Computed values

Crystal & System & Functional & Remark & Result \\
\hline
amorphous InGaZnO$_4$ with a surface OH density of 6.9 nm⁻² & surface Ga atom (bonded to 3 O, and to O of the adsorbate; 1.3 Å below the adsorbate-free surface's top heavy atom) beside intact adsorbed O3, adsorbate coverage of 0.86 per nm² & r2SCAN on r2SCAN+rVV10 geometries & one small patch, and a learned potential made the glass; the surface is metastable, as it has a lower form; a bond of the surface opens & atoms-in-molecules (AIM) charge on Ga in the ground state 1.88 e; Bader charge of Ga with the core hole (hole charge included) 2.26 e \\
clean (110) surface of GaAs & surface Ga atom (bonded to 3 As, and to N of the adsorbate; 0.1 Å below the adsorbate-free surface's top heavy atom; one of 2 alike) beside the adsorbed product of the step Hf(NMe2)4 → Hf(NMe2)3* + NMe2*, adsorbate coverage of 0.74 per nm² & r2SCAN on r2SCAN+rVV10 geometries & the product may have lower forms & atoms-in-molecules (AIM) charge on Ga in the ground state 1.01 e; Bader charge of Ga with the core hole (hole charge included) 1.02 e; max–min spread in initial-state Ga 2p3/2 chemical shifts among like atoms 0.31 eV \\